Q: What does TASK give for the S-decorated V_O near the interface of SiO2 on the polar faces of 4H-polytype SiC (0.7 Å inside the amorphous SiO2 layer from interface 2, which it forms with the C face ((000-1)) of 4H-SiC) (remark: one site in one model; one charge is only metastable; the same calculation in HSE06 missed its lab check)?
A: The transition level above valence band of 4H-SiC (+1/0) is -0.18 eV, the transition level above valence band of 4H-SiC (0/-1) is 3.95 eV, the transition level above valence band of 4H-SiC (0/-2) is 3.69 eV and the transition level above valence band of 4H-SiC (-1/-2) is 3.43 eV.